First-principles data

Compound; Symmetry; System; Theory; Result
monoclinic ZrO2; P2_1/c, monoclinic; strontium substituting for zirconium adjacent to tantalum substituting for zirconium (Sr(Zr)–Ta(Zr)), spin-1/2 center with charge -2 and roughly C1 symmetry; hybrid DFT (HSE06); "total spin population on the O atoms 0.24 electrons; total spin population on the Sr atoms 0.00 electrons; total spin population on the Ta atoms 0.64 electrons; total spin population on the Zr atoms 0.12 electrons"
quartz (SiO2); P3_221, trigonal; technetium substituting for silicon (Tc(Si)), Q = -1, S = 2, ~C2; r²SCAN on HSE06 geometries; "total spin population on the O atoms 0.72 electrons; total spin population on the Si atoms 0.06 electrons; total spin population on the Tc atoms 3.22 electrons"
rutile SnO2; P42/mnm; Pt on Sn's site, charge +1, spin 1/2, about D2h symmetry; PBEsol on HSE06 geometries; "total spin population on the O atoms 0.64 electrons; total spin population on the Pt atoms 0.37 electrons; total spin population on the Sn atoms -0.01 electrons"
rutile (TiO2); -; osmium substituting for titanium (Os(Ti)), charge +1, spin 3/2, about D2h symmetry; PBEsol on HSE06 geometries; "total spin population on the O atoms 1.00 electrons; total spin population on the Os atoms 1.72 electrons; total spin population on the Ti atoms 0.28 electrons"